First-principles data

crystal & case & theory & remark & final-state energy relative to the isolated neutral site and gas-phase H$_{2}$ [eV] \\
\hline
regular Hf–O bond near the interface between amorphous InGa$_{3}$Zn$_{2}$O$_{8}$ and amorphous HfO$_{2}$ on top of it & 3.0 Å into the amorphous HfO2 from interface 1, total charge 0, reaction: Hf-O + H2 → Hf-H + H-O & RPBE & one path at one site in one model; the products have a lower arrangement; not checked against measurements & 1.88 \\
regular Zn–O bond near the interface between amorphous InGaZnO$_{4}$ and amorphous HfO$_{2}$ on top of it & 0.4 Å into the amorphous HfO2 from interface 1, total charge 0, reaction: Zn-O + H2 → Zn-H + H-O & r²SCAN+rVV10 & one path at one site in one model; the products have a lower arrangement; not checked against measurements & 1.72 \\
O vacancy near the amorphous HfO$_{2}$/amorphous In$_{2}$O$_{3}$ interface & 2.0 Å into the amorphous HfO2 from interface 1, total charge 0, reaction: the O vacancy + H2 → 2 H on its cations & HISS & one path at one site in one model; the H2 is bound to the site; not checked against measurements & -0.19 \\
regular Si–O bond near the interface between amorphous SiO$_{2}$ and amorphous HfO$_{2}$ on top of it & 1.3 Å into the amorphous SiO2 from interface 1, total charge 0, reaction: Si-O + H2 → Si-H + H-O & r2SCAN & one path at one site in one model; the products have a lower arrangement; not checked against measurements & 3.02 \\